Computed values

the gas-phase dissociative ionization e⁻ + MoCpF2 → MoF2⁺ + Cp + 2 e⁻ was studied in B2GP-PLYP-D3(BJ)//ωB97X-D3(BJ) (remark: not checked against measurements; a ground state's spin is unsure), where its thermochemical onset at 0 K equals 12.45 eV.
the reaction of [Zn(H2PO4)(H2O)5]⁺ with H2PO4⁻ in water yielding dissolved [Zn(H2PO4)2(H2O)3] plus 2 H2O (ligand, in any protonation state: phosphate) was studied in r²SCAN-D4/SMD//B3LYP-D4 with 12 explicit outer waters (remark: the same calculation in ωB97M-V/SMD missed its lab check; the method's mean absolute error on like measurements is 1.9 log units), where its binding constant expressed as log10 K at 25 °C equals 0.0.
A Si atom (bonded to 3 O at 1.63 to 1.64 Å and 1 N at 1.70 Å; bonded to the added N; 5.7 Å into the amorphous SiO2 from the interface) at an O vacancy with added NH (charge 0; 6.3 Å into the amorphous SiO2 from the interface) in a stack of a-SiO2-coated a-InGaZnO4 (model structure 2) was studied in r²SCAN ΔSCF on HSE06 geometries (remark: atoms' shifts narrowly missed their lab check; one small model of the interface; the frozen core made Si's shifts 12% too large in test molecules), where its defect-induced shift in the Si 2p binding energy of the same atom equals -0.40 eV.
decomposition of adsorbed CCCCC to adsorbed CCCC and adsorbed atomic carbon on Al/Co-terminated CoAl(110) was studied in harmonic transition-state theory on r²SCAN+rVV10//rev-vdW-DF2 (remark: the same calculation in rev-vdW-DF2 missed its lab check on barriers; the slab's lower magnetic state isn't used), where its 200 °C forward rate constant, log10(k/s⁻¹) equals -1.5, its 300 °C forward rate constant, log10(k/s⁻¹) equals 1.1, its 400 °C forward rate constant, log10(k/s⁻¹) equals 2.9 and its log10 of the reverse rate constant in s⁻¹ at 300 °C, per site at unit coverages equals -2.1.
Ce in place of Hf at the 180° domain wall on (100) in polar orthorhombic (Pca21) HfO2 (with the tetragonal pattern kept and the polar layers in register, charge 0, defect at (0, 0, 0) of the non-polar parent's cell, one defect per 51 Å² of wall, wall moving with oxygen staying in its cation tetrahedron) was studied in PBEsol on r²SCAN+rVV10 geometries (remark: not checked against measurements; the fixed cell favours places midway through a step; depends on the cell's width), where its energy barrier for the DW to step through the point defect, easy direction of motion equals 0.079 eV, its energy barrier for the domain wall to step through the defect in the harder direction equals 0.081 eV, its overall DW propagation barrier across the defect site (easier direction) equals 0.418 eV and its largest overall uphill energy for the domain wall to get past the defect, harder of the two directions equals 0.422 eV.
a 6-atom Al cluster on monolayer MoS2 (lowest form found, unreacted with the surface) was studied in rev-vdW-DF2 (remark: the same calculation in r2SCAN+rVV10 missed its lab check; a larger cell may hold a lower, longer shape), where its energy gain per atom on clustering of isolated adatoms (positive if clustering is favourable) equals 0.71 eV, its binding energy of one atom to the rest of the adsorbed cluster, relative to an isolated adatom (positive if bound) equals 1.35 eV, its excess energy per atom relative to the bulk metal equals 1.12 eV, its Eb = (E_slab + n E_atom − E_cluster/slab)/n equals 2.23 eV, its fragmentation energy into adsorbed clusters of 4 and 2 atoms equals 1.65 eV and its fragmentation energy into adsorbed clusters of 3 and 3 atoms equals 2.39 eV.
Within transition-state theory on rev-vdW-DF2//r²SCAN+rVV10, the reaction Hf(NMe2)4 → Hf(NMe2)3* + NMe2* (Hf(NMe2)4 = tetrakis(dimethylamido)hafnium) at a full inhibitor layer of 3-hexyne (bound by hexyne → C6H9* + H*; 2.6 per nm²) on clean (001) surface of C54-TiSi2 (1.57 nm² cell, gas at 10 Pa) (remark: not checked against measurements; the product can fall back, so it assumes a further step that takes 1 s; the slab has a lower form; with estimated vibrations) is found to have a log10 of the net turnover frequency in s⁻¹ at 150 °C, neglecting competing reactions of -39.4, a log10 of the net turnover frequency in s⁻¹ at 250 °C, neglecting competing reactions of -35.5 and a log10 of the net turnover frequency in s⁻¹ at 350 °C, neglecting competing reactions of -32.8.
A surface Mo atom (bonded to 10 Mo, and to Cl and Al of the adsorbate; level with the adsorbate-free surface's top heavy atom) beside intact adsorbed AlMe2Cl on bare (110)-oriented molybdenum surface (coverage 0.89 per nm²) was studied in r²SCAN ΔSCF on r²SCAN+rVV10 geometries (remark: its lab check passed, but had no case like this; at best metastable, as a reacted form is lower), where its BE(Mo 3d5/2) relative to the Fermi edge with single-line experimental calibration equals 227.70 eV, its Mo 3d5/2 binding energy shift relative to the substrate peak equals -0.20 eV, its initial-state component of the Mo 3d5/2 binding energy shift with respect to the substrate line equals -0.09 eV and its screening component of the substrate-referenced molybdenum 3d5/2 binding-energy shift equals -0.11 eV.
an adatom of S on free-standing monolayer GeS (puckered) was studied in HSE06 hybrid DFT (remark: a charge is only barely stable; such values missed their lab check), where its donor level (+/0) above Ev equals 0.07 eV, its donor level (+/0) below Ec equals 2.38 eV and its absolute (+1/0) transition level (vacuum level = 0) equals -5.52 eV.
a substrate-free HfO2 film 8 cation layers thick, cut parallel to the (-101) plane of the monoclinic P21/c crystal (with 3 NH3 taken up on each face per 35 Å² cell) was studied in r²SCAN+rVV10 (remark: not checked against measurements; some molecules are loosely bound and turn easily; sensitive to the arrangement of H), where its average bond length d of NH2 with 2 cation neighbors on the lower-vacuum-level side equals 2.29 Å, its atoms-in-molecules (AIM) charge averaged over NH2 species bonded to 2 cations on the face with the lower-lying vacuum level equals -0.63 e, its average cation–NH3 bond length for NH3 coordinated to 1 cation on the lower-vacuum-level face equals 2.41 Å, its mean q_Bader of NH3 bound to 1 cation (face with lower E_vac) equals 0.04 e, its average bond length of 3-fold coordinated O at the surface with the lower vacuum level equals 2.10 Å and its average QTAIM atomic charge of O coordinated to 3 cations at the surface with the lower vacuum level equals -1.31 e.
a free pair of neutral argon and indium atoms (lowest electronic state found, spin-unrestricted) was studied in scalar-relativistic r²SCAN, where its net number of unpaired electrons at 0.25 Å equals 1, its net number of unpaired electrons at 0.3 Å equals 1, its net number of unpaired electrons at 0.35 Å equals 1, its net number of unpaired electrons at 0.4 Å equals 1, its net number of unpaired electrons at 0.45 Å equals 3 and its net number of unpaired electrons at 0.5 Å equals 3.
oxygen vacancy occupied by one hydrogen atom in low-density amorphous InGaZnO4 (ρ = 5.53 g/cm³) (mean over sites) was studied in HISS + transition-state theory with r²SCAN prefactors (remark: a learned potential made the glass; not checked against measurements), where its log10(rate/s⁻¹) at T = 100 °C, metal-bound H hopping to another metal by the lowest-barrier path, charge +1 equals -8.1, its log10(rate/s⁻¹) at T = 250 °C, metal-bound H hopping to another metal by the lowest-barrier path, charge +1 equals -1.9 and its log10(rate/s⁻¹) at T = 400 °C, metal-bound H hopping to another metal by the lowest-barrier path, charge +1 equals 1.6.
The reaction H2S → SH* + H* (dissociative adsorption) on bare, siloxane-bridged (0001) surface of α-quartz SiO2 (1.44 nm² cell) was studied in HSE06-D3(BJ)//r²SCAN+rVV10 with a ωB97M-V cluster correction (remark: not checked against measurements), where its reactant Ead (negative for exothermic adsorption) equals -0.21 eV.
Within PBEsol on HSE06 geometries, a Mg-on-Si substitution in β-trisilicon tetranitride (P63/m, no. 176) (charge 0, spin 1, about Cs symmetry, nucleus: N with 2 Si at 1.73 to 1.74 Å and 1 Mg at 1.98 Å, with the most spin) is found to have a ¹⁴N Fermi contact hyperfine constant of 6.69 MHz, a nitrogen-14 anisotropic hyperfine parameter (A∥ − a)/2 of 12.9 MHz, a CQ(¹⁴N) of 3.29 MHz and a net unpaired spin inside the atomic Voronoi polyhedron of 0.540 electrons.
the reaction between RhCl(PF3)2 and SiCl3 adsorbates giving surface-bound Rh(PF3)2 and SiCl4 on the Si-terminated (011) face of MnP-structured RhSi (axes chosen so that b < a < c) was studied in r²SCAN+rVV10//rev-vdW-DF2 (remark: the same calculation in rev-vdW-DF2 missed its lab check; further bonds break past the saddle), where its activation energy Ea (reference: reactants adsorbed separately) equals 1.38 eV.
Within optB88-vdW//rev-vdW-DF2, the reaction Co(EtCp)* → Co(cyclo[C(CHCH3)CHCHCHCH])* + H* on Si-terminated CoSi2(111) (remark: the same calculation in rev-vdW-DF2 missed its lab check) is found to have an activation barrier relative to the adsorbed reactant of 1.10 eV.
A Ru-on-Al substitution in AlIn3As4 (P-43m, no. 215) (an ordered alloy) was studied in r²SCAN+rVV10 with HSE06 band edges, where its zero-phonon energy for hole capture at a centre of charge 0 equals 0.81 eV, its reorganisation energy λ for hole capture by a centre of charge 0 equals 0.15 eV, its average phonon energy for hole capture in charge state 0 equals 20 meV, its lower bound on the Huang–Rhys factor S for hole capture in charge state 0 equals 7.6, its classical activation barrier to radiationless hole capture at a centre of charge 0 equals 0.73 eV and its full width at half maximum of the emission band at room temperature for hole capture at charge 0 equals 0.21 eV.
the gas-phase reaction InF3(NHMe2) → InF3 + HNMe2 was studied in a collision-limit estimate on ωB97M-V//PBE0-D3(BJ) (remark: not checked against measurements), where its upper-bound log10 k(p→∞) at 200 °C, with k in s⁻¹ equals 0.4, its upper-bound log10 k(p→∞) at 300 °C, with k in s⁻¹ equals 3.4 and its upper-bound log10 k(p→∞) at 400 °C, with k in s⁻¹ equals 5.6.
the gas-phase protolysis Ti(N(CH3)2)4 + HCOOH → Ti(N(CH3)2)3(HCOO) + HN(CH3)2 was studied in ωB97X-D3(BJ), where its ΔS_rxn at 298 K and 1 bar equals -0.6 J/(mol K) and its change in zero-point energy on reaction equals 5.3 kJ/mol.
Within r²SCAN+rVV10, adsorption structure of B2H6 on bare, non-hydroxylated m-ZrO2(-111) (coverage 0.75 per nm², intact) (remark: at best metastable, as a reacted form is lower in r2SCAN+rVV10) is found to have a distortion energy of the surface on adsorption of 0.04 eV, an adsorbate preparation energy of 0.02 eV, an interaction energy (E_int) of the distorted fragments, adsorbate and surface of -0.64 eV and a nonlocal dispersion component of E_ads of -0.24 eV.
Within r²SCAN+rVV10, the reaction [C2H2N3]* + Mo(CO)6 → [C2H2N3]Mo(CO)5* + CO at a full inhibitor layer of 1,2,4-triazole (bound by triazole + OH* → C2H2N3* + H2O; 2.7 per nm²) on a-Al2O3 (7.2 OH/nm²) (1.11 nm² cell) (remark: not checked against measurements; an unconfirmed saddle; one patch of a glass that a learned potential made; the slab has a lower form) is found to have an ETS relative to the separated reactants of 0.90 eV and an Ea from the adsorbed state of 1.69 eV.
Within r²SCAN+rVV10 with HSE06 band edges, Co on B's site in h-BN (P63/mmc) (with the pure elements as reservoirs) (remark: not converged with the cell's size; not checked against measurements) is found to have a formation energy (EF = Eg/2) of 6.55 eV and a lowest-formation-energy charge state at midgap of 0.00 e.
Within LAK ΔSCF on r²SCAN geometries, an O atom (neighbours Ga at 1.88 Å (which has 5 O), Zn at 1.95 Å (5 O), In at 2.06 Å (5 O)) in amorphous indium gallium zinc oxide with an atomic ratio of In:Ga:Zn = 2:1:1 (defect-free, quenched sample 2) (remark: not checked against measurements; a learned potential made the glass) is found to have an oxygen 1s core-level binding energy minus its mean value in the film without defects of -0.62 eV.
the gas-phase reaction Pt(dmamp)2 → Pt(dmamp) + dmamp (dmamp: 1-dimethylamino-2-methyl-2-propoxo) was studied in PBE0-D3(BJ), where its initial-state Pt-O bond length for the ligand that is lost equals 2.000 Å, its initial-state Pt-N bond length for the ligand that is lost equals 2.045 Å, its total Wiberg-Mayer bond order to the dissociating ligand equals 0.91, its atoms-in-molecules (AIM) charge on the leaving ligand in the reactant equals -0.39 e and its ΔE_elec for dissociation into unrelaxed fragments equals 567 kJ/mol.
Within r²SCAN ΔSCF, a Ga atom (neighbours O at 1.82, 1.85 and 1.86 Å; H at 1.60 Å; nearest metal Ga at 3.05 Å; 1.6 Å from the defect) at interstitial H (charge -1; as H on metal; nearest metals Ga at 1.6 Å, In at 1.9 Å, Ga at 2.7 Å, In at 2.9 Å and Ga at 3.0 Å) in amorphous In-Ga oxide (In:Ga = 1:1) (remark: not checked against measurements; a learned potential made the glass; usually not the lowest form at this charge; without the cell's charged background, about 0.2 eV higher per unit of positive charge) is found to have a gallium 2p core-level binding energy minus its mean value in the film without defects of -0.15 eV.
the gas-phase dissociation Al(acac)⁺ → Al + acac⁺ (rearranged) (acac: acetylacetonato) was studied in ωB97M-V//ωB97X-D3(BJ) (remark: not checked against measurements), where its energy change on dissociation at 0 K equals 6.60 eV.
the gas-phase ligand exchange SiH3N(CH3)2 + AlH3 → SiH4 + AlH2(N(CH3)2) was studied in PBE0-D3(BJ)//ωB97X-D3(BJ) (remark: not checked against measurements), where its heat of reaction ΔH at 298 K equals -55.3 kJ/mol.
Within RPBE + Boltzmann transport with electron-phonon scattering, TiS (P-6m2) (remark: the same calculation in r2SCAN missed its lab check on Hall coefficients for a constant mean free path) is found to have an ordinary low-field Hall coefficient RH for B ∥ a at 295 K (negative for electrons) of 84.2 ×10⁻¹⁰ m³/C, an ordinary Hall coefficient R0 in the low-field limit (T = 295 K, H ∥ c, negative for electrons) of 51.9 ×10⁻¹⁰ m³/C, an orientation-averaged normal Hall coefficient at 295 K (low field, negative for n-type conduction) of 73.4 ×10⁻¹⁰ m³/C and a Hall mobility μH limited by electron-phonon scattering (T = 295 K, from orientationally averaged quantities) of 230 cm2/V·s.
Within r2SCAN meta-GGA, an In atom (bonded to 5 O; 2.66 Å from the defect) at interstitial H (charge +1; as a hydroxyl; nearest metals Zn at 2.4 Å, Zn at 2.5 Å, Ga at 2.6 Å, Zn at 2.7 Å and In at 2.7 Å) in amorphous indium gallium zinc oxide with an atomic ratio of In:Ga:Zn = 1:3:2 (remark: not checked against measurements; a learned potential made the glass; without the cell's charged background, about 0.2 eV higher per unit of positive charge; with the core hole its sign may differ) is found to have an initial-state In 1s core-level shift (CLS) from the mean In binding energy in the defect-free film of 0.00 eV and an initial-state In 1s core-level binding energy shift relative to the same atom in the defect-free structure of 0.11 eV.
the C11b MoSi2(110) / about 5 Å of melt-quenched TiN / C11b MoSi2(110) junction (the lowest in energy of 3 small samples, listed from the bottom up, close-packed rows parallel) was studied in r2SCAN meta-GGA (remark: a learned potential made the glass; the film has reacted with the leads), where its areal net Bader charge density of the lower MoSi2 slab equals -1.5 e/nm², its net Bader charge of the TiN normalised by interface area equals 0.1 e/nm² and its net areal Bader charge of the upper MoSi2 layer equals 1.4 e/nm².
Within RPBE, Ta_5 on TiN(111) with the next N plane completely substituted by O (lowest form found, unreacted with the surface) (remark: the same calculation in r2SCAN+rVV10 missed its lab check; a larger cell may hold a lower, longer shape; rests on an intact structure that is metastable against reacting with the surface; a cluster reacted with the surface in this method; an idealized termination; the flat form isn't level) is found to have an energy gain per atom on clustering of isolated adatoms (positive if clustering is favourable) of 0.00 eV, an excess energy per atom relative to the bulk metal of 2.20 eV, an Eb = (E_slab + n E_atom − E_cluster/slab)/n of 5.28 eV and a fragmentation energy into adsorbed clusters of 3 and 2 atoms of 2.96 eV.
Within a collision-limit estimate on ωB97M(2)//PBE0-D3(BJ), the gas-phase reaction GaBr3(PH3) → GaBr3 + PH3 (remark: not checked against measurements) is found to have an upper-bound log10 k(p→∞) at 200 °C, with k in s⁻¹ of 10.4, an upper-bound log10 k(p→∞) at 300 °C, with k in s⁻¹ of 11.6 and an upper-bound log10 k(p→∞) at 400 °C, with k in s⁻¹ of 12.4.